## Pb3GeO8 (P2, No. 3), biaxially strained by -4.5% in the (001) plane, cell otherwise fixed
DFT-PBEsol results
energy relative to the unstrained cell: 58.67 meV/atom
mean in-plane stress, positive in tension: -17.94 GPa

## PtNi2Ti (P4/mmm, No. 123), biaxially strained by -1.5% in the (001) plane
EAM (force field) results
remark: doubtful: it relaxed to a cell whose proportions differ from the given one's by over 8%
energy relative to the unstrained cell: 1.855 meV/atom
mean in-plane stress, positive in tension: -1.566 GPa